Crystal; Space group; System; Functional; Remark; Result
diamond cubic Si; -; substitutional indium paired with the nickel interstitial (In_Si–Ni_i), net magnetization 1 μB (q = 0), 0 μB (q = -1), metastable geometry for q = -1; HSE06; such barriers missed their lab check, and real ones can be far lower; "classical e⁻ capture barrier (CCD curve crossing, q_initial = 0) 0.23 eV; ΔEb for e⁻ capture (Marcus), initial charge state 0 0.18 eV; Marcus-theory energy barrier to hole capture, initial charge -1 1.34 eV"
CZr; Fm-3m; sodium diffusing by the vacancy mechanism, occupying the Zr lattice site, associated with a missing Zr atom; PBEsol on r2SCAN geometries; "not checked against measurements; activation energies built on it missed their lab check"; "activation energy for migration in three dimensions 6.13 eV; peak energy of the highest impurity–vacancy exchange step, measured from the most strongly bound impurity–vacancy pair 5.71 eV"
MoP; P-6m2; Ga in solid solution, rich limits from the elemental reference phases or the onset of spontaneous vacancy formation, neglecting secondary compound phases; RPBE on r2SCAN geometries; the same calculation in r2SCAN missed its lab check; "Mo-rich equilibrium activation enthalpy of diffusion via V_P, with its most stable site as the zero of energy 3.36 eV; activation energy for P-vacancy-mediated diffusion at equilibrium under P-rich conditions, referenced to the most stable site 4.61 eV"
wurtzite GaN; -; lithium substituting for gallium paired with the hydrogen interstitial (Li_Ga–H_i), lowest-energy structure taken separately for each charge; HSEsol; not checked against measurements; "(0/-) charge transition level above the VBM 0.53 eV; pressure dependence of the (0/-1) level above EV, d(ET − EV)/dP -6 meV/GPa; linear pressure coefficient of E_CBM − ε(0/-1) 43 meV/GPa"